Computed values

PBEsol gives InBP$_2$ (R3m) ((0001) biaxial strain, ε = -1.2%) a density of states within about 0.2 eV of the Fermi level of 0.152 states/eV per atom, a mean Fermi velocity of 4.059 10⁵ m/s, an energy relative to the unstrained cell of 2.331 meV/atom and a mean in-plane stress, positive in tension of -1.528 GPa. PBE predicts that Au$_6$SnGe (Pmm2) has a density of states within about 0.2 eV of the Fermi level of 0.287 states/eV per atom. LDA gives bcc Ag a density of states within about 0.2 eV of the Fermi level of 0.271 states/eV per atom and a mean Fermi velocity of 14.03 10⁵ m/s. revTPSS predicts that HfZrC$_2$ (R-3m) has a density of states within about 0.2 eV of the Fermi level of 0.147 states/eV per atom. PBE predicts that IrNi$_3$Ge$_2$Si$_2$ (Pm) has a density of states within about 0.2 eV of the Fermi level of 0.299 states/eV per atom. PBEsol gives TaNb$_3$C$_2$N$_2$ (Pmm2) a density of states within about 0.2 eV of the Fermi level of 0.538 states/eV per atom. PBE predicts that Mn2Ag4GaSn (R-3m) has a density of states within about 0.2 eV of the Fermi level of 0.341 states/eV per atom, a spin polarisation near the Fermi level of -19.08 % and a largest spin moment on one atom of 3.925 μB. PBE predicts that CoNiB$_2$ (Pmn2$_1$) (-1.5% [100] uniaxial strain, lateral dimensions fixed) has a density of states within about 0.2 eV of the Fermi level of 0.449 states/eV per atom, an energy relative to the unstrained cell of 2.416 meV/atom and a uniaxial stress, positive in tension of -6.727 GPa. TPSS gives YZrS$_2$ (R-3m) (pressure: 6 GPa) a density of states within about 0.2 eV of the Fermi level of 0.439 states/eV per atom and a mean Fermi velocity of 7.761 10⁵ m/s. PBE predicts that HfTiSi2 (Pmc21) (+1.5% biaxial strain in the (001) plane, other dimensions held) has a density of states within about 0.2 eV of the Fermi level of 0.289 states/eV per atom and a mean in-plane stress, positive in tension of 4.971 GPa. AM05 gives BiSb (Fm-3m) (remark: doubtful) a density of states within about 0.2 eV of the Fermi level of 0.187 states/eV per atom and an energy relative to the R3m structure of 46.99 meV/atom. MS2 gives HfAl (P-6m2) a density of states within about 0.2 eV of the Fermi level of 1.069 states/eV per atom and a mean Fermi velocity of 3.770 10⁵ m/s. LDA gives PtIr$_3$ (P2/m) a density of states within about 0.2 eV of the Fermi level of 1.306 states/eV per atom and a mean Fermi velocity of 4.658 10⁵ m/s. LAK predicts that NbP (P6$_3$/mmc) has a density of states within about 0.2 eV of the Fermi level of 0.691 states/eV per atom. PBE gives ZrNbN2 (P4/mmm) a density of states within about 0.2 eV of the Fermi level of 0.425 states/eV per atom and a mean Fermi velocity of 8.768 10⁵ m/s. r2SCAN predicts that ZnCdNF (P3m1) (at 5 GPa) has a density of states within about 0.2 eV of the Fermi level of 0.090 states/eV per atom. PBE predicts that TaNbCN (P4/mmm) (under uniaxial strain of +1.5% in the [001] direction) has a density of states within about 0.2 eV of the Fermi level of 0.405 states/eV per atom, a mean Fermi velocity of 8.124 10⁵ m/s, an energy relative to the unstrained cell of 4.431 meV/atom and a uniaxial stress, positive in tension of 8.473 GPa. r2SCAN predicts that B1 TaC has a density of states within about 0.2 eV of the Fermi level of 0.300 states/eV per atom and a mean Fermi velocity of 10.03 10⁵ m/s. WC gives Mg$_2$PtPb (P6$_3$/mmc) (pressure: 2 GPa) a density of states within about 0.2 eV of the Fermi level of 0.192 states/eV per atom. rSCAN predicts that MnRhNiSn (F-43m) has a density of states within about 0.2 eV of the Fermi level of 0.697 states/eV per atom, a mean Fermi velocity of 4.335 10⁵ m/s, a spin polarisation near the Fermi level of -44.19 % and a largest spin moment on one atom of 3.913 μB. PBE+U+D3 gives MgAu$_2$SiO$_4$ (P-3m1) a density of states within about 0.2 eV of the Fermi level of 0.680 states/eV per atom. PBEsol predicts that Fe$_5$Ni (C2/m) has a density of states within about 0.2 eV of the Fermi level of 1.072 states/eV per atom, a spin polarisation near the Fermi level of -32.78 % and a largest spin moment on one atom of 2.477 μB. LDA gives Cu3Ni5 (I4/mmm) a density of states within about 0.2 eV of the Fermi level of 1.302 states/eV per atom, a spin polarisation near the Fermi level of -60.20 % and a largest spin moment on one atom of 0.425 μB. PBEsol predicts that Ti$_2$Ag (I4/mmm) (pressure: 3 GPa) has a density of states within about 0.2 eV of the Fermi level of 0.727 states/eV per atom and a mean Fermi velocity of 3.277 10⁵ m/s. r2SCAN+rVV10 gives Ni$_2$AlAs (Pmc2$_1$) ((100) biaxial strain, ε = +2%) a density of states within about 0.2 eV of the Fermi level of 0.346 states/eV per atom. LDA predicts that GeIn2S2Te2 (R3m) has a density of states within about 0.2 eV of the Fermi level of 0.496 states/eV per atom. PBE gives TiNbSi2 (Pmmm) (-3% uniaxial strain along [010]) a density of states within about 0.2 eV of the Fermi level of 0.583 states/eV per atom, a mean Fermi velocity of 4.615 10⁵ m/s, an energy relative to the unstrained cell of 7.041 meV/atom and a uniaxial stress, positive in tension of -4.700 GPa. PBE predicts that Mn$_3$Ir (P6$_3$/mmc) (+5.4% shear deformation between [1-100] and [0001]) has a density of states within about 0.2 eV of the Fermi level of 1.127 states/eV per atom, an energy relative to the unstrained cell of 17.26 meV/atom and a shear stress of 8.681 GPa. PBE predicts that Ti$_3$Nb$_2$C$_2$N$_3$ (R3m) has a density of states within about 0.2 eV of the Fermi level of 0.415 states/eV per atom. WC predicts that GdFe$_5$ (P6/mmm) has a density of states within about 0.2 eV of the Fermi level of 0.939 states/eV per atom and a spin polarisation near the Fermi level of -0.63 %. r2SCAN predicts that a sheet of ReSSe (using the VSSe cell parameters) has a density of states within about 0.2 eV of the Fermi level of 0.343 states/eV per atom. PBE gives AuCuFe2Sb2 (P-4m2) a density of states within about 0.2 eV of the Fermi level of 0.825 states/eV per atom, a spin polarisation near the Fermi level of -49.11 % and a largest spin moment on one atom of 2.235 μB.